We ran PBE+U on BiFe3O6 (Cmcm) and found that its enthalpy of formation is -1.6 eV atom⁻¹.
When rock-salt YBi (Fm-3m) is calculated with CHGNet 0.3.0 (machine-learned potential), the polycrystalline shear modulus in the Voigt-Reuss-Hill approximation is 12.79 GPa, the isotropic Young's modulus in the Voigt–Reuss–Hill (VRH) scheme is 35.16 GPa, the elastic constant C11 is 67.80 GPa, the elastic constant C12 is 36.40 GPa, the elastic constant C44 is 11.14 GPa and the Poisson's ratio ν_H in the Hill approximation is 0.375.
When YPbPI2 (P-6m2) is calculated with r2SCAN+rVV10, the cell length a is 4.509 Å, the lattice parameter c is 12.19 Å, the crystallographic density D_x is 4.496 g/cm^3 and the mean nearest-neighbour (NN) spacing is 3.020 Å.
We ran WC on MnCoPtNi (Imma) ((001) plane strained biaxially by -1%) and found that its average DOS within approximately ±0.2 eV of the Fermi level is 1.242 states/eV per atom, its spin polarization P close to the Fermi level is 18.92 % and its maximum atom-resolved spin moment is 2.856 μB.
We ran PBEsol on Na5AlSe2S2 (P2_1) and found that its volume is 23 A^3/atom.
When Sn2GeO3 (P-6m2) is calculated with PBEsol, the average DOS within approximately ±0.2 eV of the Fermi level is 0.128 states/eV per atom.
We ran PET-MAD-S 1.6 (machine-learned potential) on tin ditelluride (Fd-3m) ((001) plane strained biaxially by -3%) and found that its volume is 33 A^3/atom.
When CdMnSeTe (Cm) is calculated with r2SCAN (remark: doubtful: it includes the strain energy of another functional's geometry), the enthalpy of formation is -0.7 eV atom⁻¹.